With HSE06-D3//r2SCAN+rVV10, we obtain for SiF₂ adsorbed on the fluorinated α-Al₂O₃(0001) surface with a bridging F density of 15.3 nm⁻² (coverage 0.73 per nm², intact) (remark: not checked against measurements) an adsorption energy E_ads (negative = exothermic) of -0.30 eV.
With optB88-vdW//rev-vdW-DF2, we obtain for CH₃ on Al-terminated Al₃Ta(110) (remark: the same calculation in rev-vdW-DF2 missed its lab check) an E_ads (negative if bound) of -2.14 eV and a formation energy with CH₄(g) and H₂(g) as reference states of 0.27 eV.
With optB88-vdW//rev-vdW-DF2, we obtain for SiHI₃ adsorbate on the silicon-terminated (112) face of tetragonal-phase WSi₂ (remark: the same calculation in rev-vdW-DF2 missed its lab check; a pose with a barely broken bond is lower; some starts fell apart, so it may be short-lived) an E_ads (negative if bound) of -0.85 eV and a ΔEf (vs. HI(g), SiH₄(g), H₂(g)) of -2.91 eV.
With r2SCAN+rVV10//rev-vdW-DF2, we obtain for SiCl₂* on the Ni-terminated δ-Ni₂Si(100) surface (axes b < a < c) (remark: the same calculation in rev-vdW-DF2 missed its lab check) an E_ads (negative if bound) of -3.21 eV and a ΔEf (vs. HCl(g), SiH₄(g), H₂(g)) of -3.12 eV.